Relaxed structures from a DFT study of these cases:
- an As dangling bond (backed by two Ga) with O in place of the As near the interface of Al2O3 on As-terminated GaAs(001)
- an As dangling bond (backed by two Ga) near the interface of Al2O3 on As-terminated GaAs(001)

They can include metastable forms and reference structures, such as a clean host or a free molecule. Learned potentials proposed many of the starting structures, and made any amorphous part.

A periodic cell (Al56As55Ga48H3O79, charge +1, net moment 1 μB), relaxed in HSE06:
241
Lattice="11.3358 0 0 0 11.3358 0 -0.0883 -0.3394 31.3893" pbc="T T T"
As 9.617 3.472 0.025
As 3.614 3.515 0.266
As 1.096 6.51 0.251
As 7.55 7.345 0.3
As 0.862 0.416 0.375
H 0.035 5.459 0.531
As 10.339 10.049 0.555
As 4.858 10.174 0.739
As 6.56 0.596 0.907
Ga 8.584 5.305 1.377
Ga 11.165 2.553 1.615
Ga 5.385 2.696 1.741
Ga 2.708 5.29 1.678
Ga 0.042 8.081 1.79
Ga 5.9 8.196 1.873
Ga 2.756 11.041 1.88
Ga 8.579 10.962 2.073
As 7.077 3.999 2.982
As 4.236 6.76 3.034
As 1.32 3.876 3.145
As 9.841 6.701 3.104
As 1.44 9.503 3.233
As 4.13 1.189 3.27
As 9.942 1.188 3.282
As 7.145 9.563 3.443
Ga 11.272 5.323 4.549
Ga 5.654 5.352 4.482
Ga 8.412 2.601 4.56
Ga 2.872 8.098 4.605
Ga 0.008 10.995 4.617
Ga 2.717 2.569 4.673
Ga 8.555 8.067 4.705
Ga 5.61 11.068 4.65
As 7.055 1.152 6.018
As 4.23 3.981 5.986
As 9.852 3.954 6.017
As 1.396 6.713 5.989
As 7.03 6.709 6.033
As 4.218 9.593 6.022
As 9.945 9.573 6.043
As 1.376 1.082 6.068
Ga 11.266 2.511 7.431
Ga 5.626 2.561 7.423
Ga 2.814 5.353 7.443
Ga 0.026 8.155 7.435
Ga 5.65 8.192 7.428
Ga 8.489 11.023 7.407
Ga 8.454 5.333 7.467
Ga 2.815 11.008 7.465
As 1.373 3.924 8.84
As 9.902 6.764 8.843
As 7.077 9.61 8.838
As 4.238 1.123 8.85
As 9.88 1.091 8.867
As 7.035 3.935 8.886
As 4.22 6.798 8.854
As 1.408 9.575 8.872
Ga 2.797 2.526 10.263
Ga 8.457 2.507 10.28
Ga 11.294 5.335 10.268
Ga 5.638 5.403 10.27
Ga 2.82 8.189 10.309
Ga 8.49 8.18 10.254
Ga -0.026 10.986 10.261
Ga 5.687 11.061 10.254
As 1.396 1.067 11.662
As 7.087 1.103 11.741
As 4.199 4.003 11.656
As 9.841 3.952 11.697
As 1.381 6.742 11.699
As 7.085 6.785 11.71
As 4.271 9.646 11.665
As 9.887 9.576 11.697
Ga 11.252 2.463 13.012
Ga 5.664 2.643 13.035
Ga 11.266 8.116 13.103
Ga 5.703 8.27 13.08
Ga 2.881 11.058 13.094
Ga 8.433 5.344 13.191
Ga 2.786 5.357 13.153
Ga 8.526 10.988 13.16
As 4.256 1.282 14.442
As 1.329 3.815 14.437
As 1.432 9.548 14.407
As 9.901 1.122 14.547
As 4.288 6.87 14.482
As 6.989 3.95 14.634
As 9.891 6.721 14.631
As 7.047 9.644 14.622
Ga 0.233 11.133 15.788
Ga 5.858 0.12 15.856
Ga 11.139 4.996 15.925
Ga 2.881 8.275 15.902
Ga 2.804 2.577 15.967
Ga 5.454 5.354 15.998
Ga 8.444 8.167 16.026
Ga 8.28 2.341 16.052
O 7.048 1.161 16.758
As 1.877 6.128 16.97
As 10.077 9.684 17.044
As 3.843 10.358 17.106
As 1.926 0.668 17.386
As 3.653 4.438 17.421
As 9.949 3.505 17.481
As 7.025 6.711 17.526
H 1.448 6.392 18.399
Al 8.662 5.208 18.597
Al 10.07 9.884 19.411
Al 4.284 10.282 19.476
O 9.711 6.129 19.685
Al 6.39 7.437 19.751
O 8.446 10.29 19.861
O 10.9 8.355 19.965
O 5.058 8.744 20.026
O 5.439 0.308 20.066
O 8.168 4.357 20.178
O 2.615 10.322 20.166
O 2.76 1.985 20.273
O 2.234 7.496 20.252
Al 1.512 0.58 20.413
O 5.482 3.257 20.421
Al 1.211 9.088 20.396
O 0.104 10.667 20.379
Al 7.301 0.059 20.492
O 5.134 6.28 20.492
O 8.204 1.59 20.552
Al 4.481 1.787 20.577
O 0.277 1.964 20.599
O 0.352 4.638 20.621
Al 3.937 7.571 20.732
Al 7.241 3.075 20.831
O 2.843 4.686 20.821
Al 1.549 5.911 20.799
O 7.736 7.826 20.834
Al 1.54 3.271 20.948
Al 9.878 4.774 20.921
Al 9.598 7.445 20.901
Al 4.594 4.704 21.145
Al 9.99 1.665 21.259
O 9.678 3.26 22.047
O 9.613 8.92 22.138
Al 7.856 9.071 22.142
O 9.722 6.072 22.169
O 1.066 9.065 22.167
O 7.282 10.789 22.195
O 1.787 0.614 22.281
O 4.431 1.662 22.34
Al 10.945 10.138 22.391
O 10.147 0.406 22.467
O 1.307 6.361 22.517
O 3.74 7.714 22.468
O 7.013 2.878 22.602
O 1.475 3.433 22.888
O 4.848 4.499 22.861
O 4.189 10.241 22.938
Al 3.414 0.372 23.024
Al 2.042 7.901 23.031
O 6.622 8.44 23.284
Al 4.882 8.78 23.343
Al 5.447 2.601 23.447
Al 8.577 3.042 23.419
Al 1.349 1.787 23.574
Al 1.297 5.047 23.71
Al 7.535 0.204 23.818
Al 9.53 5.925 23.903
O 8.658 1.527 24.239
O 11.219 10.343 24.187
O 6.026 0.915 24.372
O 8.478 4.496 24.358
O 2.747 1.116 24.492
O 8.77 7.394 24.455
Al 10.07 0.4 24.567
O -0.023 1.789 24.623
Al 4.577 5.022 24.603
O 11.087 5.35 24.65
O 2.749 5.588 24.589
O 8.67 10.374 24.58
O 2.031 8.473 24.681
Al 6.654 7.634 24.935
O 4.942 3.292 24.954
O 4.869 8.217 25.008
O 6.263 5.901 25.052
Al 9.103 8.851 25.387
Al 0.76 9.514 25.411
Al 7.492 4.858 25.841
Al 3.425 9.014 25.859
O 4.241 10.589 25.936
Al 5.601 0.354 26.008
Al 2.859 0.539 26.185
O 7.557 8.482 26.301
O 10.719 8.746 26.307
Al -0.012 1.971 26.415
Al 2.722 6.018 26.388
O 1.924 10.32 26.393
O 10.314 0.491 26.499
O 4.131 5.013 26.479
Al 10.813 5.106 26.499
O 8.973 5.599 26.6
Al 4.724 3.366 26.735
O 4.454 1.5 26.839
O 1.717 1.854 26.817
O 6.985 0.034 26.92
O 10.605 3.45 26.959
O 6.543 3.808 26.962
O 1.129 5.599 26.959
O 3.137 7.667 26.986
Al 7.708 8.377 28.033
Al 11.11 8.667 28.133
Al 10.331 0.292 28.276
O 3.759 3.135 28.42
Al 8.82 5.626 28.381
O 7.415 6.71 28.499
Al 6.937 0.112 28.639
Al 1.738 2.347 28.564
O 10.542 5.494 28.631
O 9.401 8.589 28.634
O 11.209 1.754 28.692
Al 6.801 3.551 28.739
O 1.031 7.601 28.696
O 0.198 10.324 28.664
Al 4.444 1.377 28.75
Al 2.951 7.689 28.779
O 8.468 3.999 28.869
Al 1.041 5.721 28.904
O 5.136 -0.263 28.978
O 6.23 1.906 28.982
O 8.8 -0.004 29.102
O 2.664 0.873 29.066
Al 10.547 3.517 29.058
O 1.062 3.877 29.132
O 2.905 5.879 29.071
O 7.105 9.528 29.235
O 4.834 7.776 29.3
O 5.657 4.843 29.404
O 2.935 9.412 29.384
Al 3.899 4.472 29.635
Al 1.749 10.735 29.568
Al 4.75 9.534 29.745
Al 6.098 6.554 29.755
Al 8.794 9.724 29.976
H 6.845 0.423 30.839

A periodic cell (Al56As55Ga48H3O79), relaxed in HSE06:
241
Lattice="11.3358 0 0 0 11.3358 0 -0.0883 -0.3394 31.3893" pbc="T T T"
As 9.62 3.475 0.029
As 3.617 3.519 0.263
As 1.1 6.512 0.25
As 7.546 7.341 0.298
As 0.862 0.415 0.374
H 0.04 5.461 0.531
As 10.337 10.049 0.551
As 4.861 10.173 0.739
As 6.563 0.597 0.905
Ga 8.583 5.307 1.382
Ga 11.166 2.557 1.622
Ga 5.386 2.698 1.741
Ga 2.712 5.292 1.681
Ga 0.044 8.082 1.791
Ga 5.904 8.195 1.877
Ga 2.758 11.042 1.88
Ga 8.581 10.964 2.074
As 7.08 3.999 2.985
As 4.24 6.762 3.039
As 1.325 3.879 3.149
As 9.844 6.702 3.105
As 1.444 9.503 3.233
As 4.133 1.191 3.27
As 9.946 1.188 3.285
As 7.15 9.564 3.445
Ga 5.659 5.355 4.491
Ga 8.416 2.603 4.569
Ga 11.277 5.327 4.557
Ga 2.877 8.102 4.613
Ga 0.015 10.996 4.626
Ga 2.724 2.57 4.681
Ga 8.562 8.07 4.712
Ga 5.614 11.072 4.657
As 7.059 1.155 6.023
As 4.236 3.983 5.992
As 9.857 3.958 6.022
As 1.401 6.718 5.994
As 7.037 6.712 6.038
As 4.223 9.597 6.027
As 9.955 9.572 6.05
As 1.382 1.084 6.074
Ga 11.272 2.515 7.442
Ga 5.632 2.565 7.439
Ga 5.658 8.197 7.438
Ga 8.498 11.025 7.414
Ga 8.461 5.338 7.481
Ga 2.819 5.358 7.452
Ga 0.035 8.157 7.456
Ga 2.821 11.012 7.48
As 1.378 3.931 8.843
As 7.087 9.615 8.841
As 4.243 1.128 8.861
As 9.887 1.092 8.87
As 7.043 3.941 8.897
As 4.226 6.804 8.857
As 9.909 6.766 8.857
As 1.419 9.579 8.888
Ga 2.799 2.536 10.276
Ga 8.466 2.506 10.294
Ga 11.302 5.334 10.291
Ga 5.643 5.413 10.285
Ga 2.84 8.195 10.334
Ga 8.498 8.191 10.273
Ga -0.022 10.991 10.281
Ga 5.7 11.067 10.267
As 1.399 1.08 11.669
As 9.854 3.937 11.707
As 4.205 4.009 11.663
As 1.392 6.748 11.706
As 7.088 6.796 11.719
As 4.305 9.649 11.68
As 9.894 9.584 11.715
As 7.094 1.109 11.753
Ga 11.25 2.447 13.059
Ga 5.667 2.652 13.055
Ga 11.287 8.124 13.127
Ga 5.738 8.288 13.13
Ga 2.895 11.067 13.088
Ga 8.444 5.345 13.184
Ga 2.796 5.363 13.168
Ga 8.529 10.999 13.19
As 1.429 9.613 14.39
As 4.256 1.29 14.451
As 1.337 3.82 14.452
As 4.284 6.89 14.493
As 9.899 1.108 14.598
As 6.99 3.971 14.638
As 9.87 6.727 14.606
As 7.097 9.651 14.685
Ga 5.863 0.131 15.866
Ga 11.132 5.034 15.909
Ga 2.834 8.302 15.887
Ga 0.124 11.036 15.891
Ga 2.798 2.576 15.996
Ga 5.463 5.389 16.014
Ga 8.274 2.357 16.06
Ga 8.604 8.264 16.116
O 7.022 1.203 16.777
As 1.862 6.159 16.965
As 10.609 9.173 17.138
As 3.837 10.361 17.096
As 1.91 0.658 17.391
As 3.648 4.464 17.421
As 9.949 3.535 17.474
As 7.05 6.756 17.509
H 1.433 6.428 18.393
Al 8.653 5.232 18.588
Al 10.09 9.845 19.33
Al 4.284 10.276 19.456
O 9.689 6.139 19.699
Al 6.394 7.432 19.737
O 8.476 10.286 19.831
O 5.444 0.303 20.046
O 5.06 8.743 20.026
O 10.898 8.338 20.087
O 8.157 4.354 20.167
O 2.627 10.323 20.169
O 2.76 1.998 20.263
O 2.237 7.502 20.253
Al 1.509 0.58 20.36
O 5.474 3.252 20.407
Al 1.208 9.092 20.39
O 0.102 10.662 20.373
Al 7.316 0.045 20.451
O 8.203 1.585 20.53
O 5.133 6.276 20.488
Al 4.478 1.778 20.555
O 0.273 1.967 20.577
O 0.34 4.643 20.615
Al 3.94 7.569 20.724
Al 7.234 3.067 20.806
O 2.828 4.697 20.813
Al 1.53 5.924 20.782
O 7.722 7.828 20.845
Al 1.533 3.276 20.925
Al 9.863 4.772 20.907
Al 9.582 7.443 20.933
Al 4.581 4.7 21.122
Al 9.987 1.656 21.232
O 9.673 3.25 22.031
Al 7.842 9.077 22.137
O 9.702 6.053 22.179
O 9.587 8.91 22.199
O 1.087 9.089 22.173
O 7.275 10.793 22.169
O 1.78 0.624 22.254
O 4.431 1.645 22.322
Al 10.935 10.13 22.352
O 10.138 0.405 22.456
O 1.295 6.369 22.509
O 3.744 7.705 22.465
O 7.004 2.871 22.583
O 4.834 4.485 22.845
O 1.466 3.437 22.875
Al 3.396 0.367 22.999
Al 2.041 7.907 23.015
O 4.166 10.232 22.979
O 6.617 8.45 23.292
Al 4.876 8.771 23.345
Al 5.435 2.6 23.424
Al 8.568 3.036 23.395
Al 1.341 1.787 23.543
Al 1.285 5.049 23.691
Al 7.525 0.204 23.793
Al 9.515 5.913 23.905
O 8.648 1.525 24.223
O 11.209 10.341 24.167
O 6.02 0.909 24.362
O 8.47 4.478 24.354
Al 10.062 0.397 24.524
O 2.734 1.114 24.475
O 8.742 7.372 24.473
O -0.03 1.789 24.597
Al 4.567 5.015 24.584
O 11.079 5.344 24.648
O 2.739 5.579 24.578
O 8.655 10.379 24.573
O 2.025 8.456 24.677
O 4.942 3.288 24.941
Al 6.658 7.625 24.931
O 6.255 5.892 25.043
O 4.864 8.203 25.01
Al 9.093 8.853 25.366
Al 0.752 9.51 25.384
Al 7.483 4.845 25.83
Al 3.419 9.007 25.847
O 4.233 10.583 25.945
Al 5.595 0.349 25.995
Al 2.849 0.532 26.164
O 7.552 8.488 26.3
O 10.71 8.746 26.29
Al -0.017 1.969 26.379
Al 2.713 6.017 26.37
O 1.912 10.315 26.374
O 10.311 0.498 26.488
O 4.12 5.007 26.468
Al 10.808 5.096 26.489
O 8.965 5.58 26.597
Al 4.716 3.362 26.72
O 4.445 1.498 26.827
O 1.705 1.844 26.809
O 6.972 0.036 26.919
O 10.61 3.44 26.957
O 6.534 3.803 26.958
O 1.122 5.597 26.954
O 3.129 7.662 26.981
Al 7.71 8.378 28.027
Al 11.108 8.671 28.112
Al 10.328 0.299 28.261
O 3.757 3.133 28.412
Al 8.813 5.616 28.377
O 7.416 6.712 28.499
Al 6.93 0.109 28.636
Al 1.72 2.338 28.556
O 10.535 5.485 28.632
O 9.403 8.592 28.627
Al 4.436 1.374 28.736
O 11.206 1.751 28.713
Al 6.789 3.549 28.733
O 1.022 7.6 28.686
O 0.193 10.327 28.653
Al 2.943 7.686 28.771
O 8.456 3.994 28.871
Al 1.035 5.719 28.893
O 5.128 -0.266 28.979
O 6.221 1.904 28.981
O 8.8 0.002 29.092
O 2.656 0.873 29.061
Al 10.548 3.513 29.062
O 1.062 3.875 29.126
O 2.898 5.879 29.069
O 7.111 9.531 29.23
O 4.828 7.777 29.297
O 5.65 4.846 29.396
O 2.924 9.41 29.383
Al 3.891 4.47 29.626
Al 1.74 10.735 29.564
Al 4.735 9.534 29.745
Al 6.094 6.555 29.752
Al 8.801 9.731 29.964
H 6.848 0.422 30.836

A periodic cell (Al56As55Ga48H3O79), relaxed in HSE06:
241
Lattice="11.3358 0 0 0 11.3358 0 -0.0883 -0.3394 31.3893" pbc="T T T"
As 9.623 3.486 0.029
As 1.101 6.524 0.249
As 3.62 3.533 0.263
As 7.546 7.347 0.305
As 0.858 0.413 0.372
H 0.037 5.473 0.517
As 10.331 10.049 0.554
As 4.852 10.176 0.739
As 6.553 0.6 0.91
Ga 8.581 5.311 1.387
Ga 11.159 2.559 1.624
Ga 5.377 2.702 1.748
Ga 2.703 5.297 1.681
Ga 0.037 8.085 1.795
Ga 5.894 8.199 1.877
Ga 2.746 11.044 1.885
Ga 8.571 10.965 2.074
As 7.069 4.005 2.99
As 4.227 6.768 3.042
As 9.835 6.708 3.114
As 1.314 3.884 3.15
As 1.429 9.508 3.243
As 4.118 1.195 3.275
As 9.932 1.192 3.286
As 7.136 9.569 3.447
Ga 5.643 5.36 4.495
Ga 8.401 2.607 4.572
Ga 11.264 5.328 4.561
Ga 2.862 8.105 4.618
Ga -0.006 11.003 4.632
Ga 2.706 2.574 4.685
Ga 8.543 8.076 4.717
Ga 5.598 11.074 4.661
As 7.038 1.162 6.028
As 4.215 3.991 5.997
As 9.839 3.962 6.027
As 1.382 6.723 6.001
As 7.015 6.721 6.044
As 4.204 9.603 6.034
As 1.36 1.092 6.08
As 9.924 9.587 6.058
Ga 5.609 2.571 7.441
Ga 0.007 8.166 7.448
Ga 5.634 8.202 7.448
Ga 8.465 11.037 7.433
Ga 11.248 2.52 7.452
Ga 8.439 5.343 7.482
Ga 2.797 5.361 7.463
Ga 2.796 11.017 7.483
As 4.217 1.134 8.863
As 9.855 1.109 8.889
As 1.352 3.935 8.857
As 7.017 3.949 8.899
As 4.2 6.811 8.87
As 9.881 6.78 8.853
As 1.384 9.586 8.884
As 7.048 9.625 8.861
Ga 2.774 2.532 10.285
Ga 8.433 2.53 10.315
Ga 5.621 5.417 10.293
Ga 11.271 5.354 10.287
Ga 2.793 8.2 10.331
Ga 8.471 8.197 10.277
Ga 11.281 10.993 10.284
Ga 5.65 11.073 10.29
As 1.359 1.083 11.675
As 4.177 4.014 11.668
As 9.81 3.997 11.719
As 1.357 6.754 11.72
As 7.057 6.813 11.728
As 9.865 9.585 11.722
As 4.213 9.667 11.696
As 7.062 1.114 11.76
Ga 11.208 2.483 13.021
Ga 5.635 2.653 13.059
Ga 11.245 8.123 13.141
Ga 5.673 8.305 13.099
Ga 2.798 11.06 13.146
Ga 2.766 5.364 13.176
Ga 8.412 5.4 13.238
Ga 8.5 11.005 13.195
As 4.209 1.282 14.445
As 1.308 3.815 14.445
As 4.271 6.876 14.495
As 1.356 9.554 14.491
As 9.917 1.12 14.552
As 6.981 3.962 14.635
As 7.034 9.633 14.641
As 9.87 6.776 14.697
Ga 5.836 0.127 15.834
Ga 11.122 5.007 15.928
Ga 2.855 8.267 15.92
Ga 8.271 2.32 16.034
Ga 2.768 2.561 15.992
Ga 5.46 5.364 16.008
Ga 0.082 11.024 15.953
Ga 8.531 8.31 16.154
O 6.915 1.281 16.73
As 1.87 6.112 16.987
As 3.824 10.353 17.104
As 9.505 10.268 17.205
As 1.89 0.644 17.414
As 3.654 4.426 17.42
As 9.946 3.486 17.466
As 7.053 6.713 17.508
H 1.429 6.356 18.417
Al 8.675 5.19 18.586
Al 10.017 9.824 19.438
Al 4.28 10.243 19.463
O 9.751 6.074 19.68
Al 6.413 7.373 19.734
O 10.897 8.313 19.961
O 5.08 8.714 20.02
O 5.433 0.276 20.073
O 8.181 4.325 20.171
O 2.245 7.463 20.245
O 8.375 10.107 20.19
O 2.609 10.279 20.161
O 2.769 1.956 20.273
Al 1.51 0.541 20.377
O 5.496 3.221 20.412
Al 1.202 9.049 20.39
O 0.08 10.623 20.422
O 8.215 1.544 20.517
O 5.138 6.24 20.469
Al 7.257 0.054 20.554
Al 4.484 1.761 20.573
O 0.285 1.928 20.593
O 0.375 4.595 20.619
Al 3.954 7.538 20.708
Al 7.257 3.041 20.811
O 2.859 4.649 20.816
Al 1.566 5.875 20.786
O 7.766 7.699 20.818
Al 1.557 3.233 20.939
Al 9.899 4.72 20.902
Al 9.614 7.377 20.913
Al 4.609 4.671 21.13
Al 10.003 1.616 21.249
Al 7.901 9.149 21.93
O 9.688 3.211 22.031
O 9.76 6.008 22.167
O 9.639 8.858 22.169
O 1.085 9.026 22.165
O 1.798 0.591 22.268
O 4.445 1.637 22.339
O 7.229 10.841 22.261
O 3.779 7.691 22.445
Al 10.958 10.102 22.375
O 10.142 0.374 22.478
O 1.34 6.334 22.506
O 7.028 2.842 22.587
O 4.87 4.474 22.847
O 1.493 3.409 22.884
Al 3.42 0.349 23.014
Al 2.085 7.878 23.011
O 4.182 10.214 22.951
O 6.689 8.453 23.189
Al 4.951 8.769 23.284
Al 5.463 2.575 23.444
Al 8.589 3.012 23.406
Al 1.364 1.762 23.557
Al 1.32 5.025 23.697
Al 7.544 0.191 23.867
Al 9.55 5.891 23.893
O 11.248 10.325 24.174
O 8.674 1.518 24.261
O 8.501 4.465 24.348
O 6.034 0.922 24.4
Al 10.088 0.379 24.547
O 2.757 1.096 24.487
O 8.772 7.349 24.461
O -0.007 1.774 24.607
Al 4.609 5.015 24.582
O 11.111 5.33 24.647
O 2.774 5.568 24.578
O 8.707 10.378 24.61
O 2.075 8.451 24.666
Al 6.744 7.62 24.839
O 4.958 3.285 24.946
O 6.294 5.891 25.014
O 4.939 8.212 24.954
Al 9.136 8.833 25.357
Al 0.797 9.491 25.386
Al 7.51 4.848 25.82
Al 3.49 8.981 25.809
O 4.257 10.572 25.949
Al 5.606 0.346 26.02
Al 2.864 0.517 26.178
O 7.588 8.475 26.269
O 10.752 8.721 26.282
Al 0.006 1.963 26.388
Al 2.748 6.008 26.368
O 1.93 10.311 26.384
O 10.338 0.493 26.504
O 4.161 5.012 26.471
Al 10.836 5.094 26.492
O 8.992 5.578 26.588
Al 4.741 3.362 26.724
O 4.458 1.493 26.84
O 1.726 1.84 26.82
O 6.996 0.028 26.922
O 1.156 5.589 26.949
O 10.636 3.438 26.962
O 6.562 3.804 26.953
O 3.179 7.657 26.962
Al 7.73 8.382 27.998
Al 11.135 8.669 28.104
Al 10.35 0.297 28.275
O 3.784 3.138 28.416
Al 8.838 5.624 28.365
O 7.442 6.718 28.493
Al 6.954 0.108 28.639
Al 1.736 2.338 28.566
O 10.562 5.495 28.616
O 9.425 8.593 28.61
Al 4.457 1.379 28.745
O 11.224 1.752 28.725
Al 6.817 3.553 28.729
O 1.055 7.601 28.669
O 0.212 10.323 28.661
Al 2.972 7.691 28.754
O 8.486 4.001 28.865
Al 1.062 5.722 28.886
O 5.151 -0.261 28.984
O 6.247 1.908 28.979
O 8.818 0 29.1
O 2.677 0.876 29.075
Al 10.565 3.518 29.058
O 1.08 3.88 29.129
O 2.924 5.883 29.065
O 7.13 9.525 29.215
O 4.851 7.782 29.29
O 5.678 4.849 29.395
O 2.946 9.411 29.376
Al 3.918 4.477 29.626
Al 1.76 10.733 29.566
Al 6.119 6.562 29.742
Al 4.754 9.536 29.743
Al 8.816 9.718 29.954
H 6.839 0.426 30.843
